Simulation summary

wurtzite GaN, Na-on-Ga substitution, charge +1, C3v symmetry, local vibrational mode: the highest of 3, 2-fold degenerate, in a phonon gap
functional: PBEsol at r2SCAN's lattice
remark: its lab check passed, but had no case like this; the ground state's spin is unsure
harmonic wavenumber ν̃: 464 1/cm

sulfur-modified NiSi(010) (initially bare, 0.9 adsorbed S/nm², Pnma indexing with b as the smallest lattice constant), reaction 1/2 S2(g) → S(surface), in-plane supercell area: 1.13 nm2
functional: RPBE//r2SCAN+rVV10
remark: not checked against measurements; a rebuilt layer, which a real surface needn't reach; the starting surface has a lower form
average ΔE of reaction over the coverage range from zero to the present coverage: -1.93 eV